[DFT-PBEsol] cubic W (space group Im3̄m, #229), P substituting for W at a ⟨100⟩ edge dislocation, Burgers vector ⟨100⟩, line along ⟨011⟩, glide plane (011), one defect per 8.9 Å of line: d_NN(P) in the bulk = 2.71 Å, Löwdin charge of P in the bulk = -0.12 e
[DFT-r2SCAN] cubic BP (space group F4̄3m, #216), P-core 30° Shockley partial with P on the B site,, Burgers vector 1/6⟨112⟩, line along ⟨110⟩, glide plane (111), core structure: glide set, with its core atoms paired along the line, one defect per 12.8 Å of line: nearest-neighbor distance of P at the dislocation core, charge state 0 = 2.15 Å, Löwdin Q(P), core site, charge state 0 = 0.16 e, distance of the lowest-energy site from the dislocation core centre, charge state 0 = 2.4 Å, percentage excess in Voronoi volume, in the pristine core, at its preferred site in charge state 0 = 7.0 %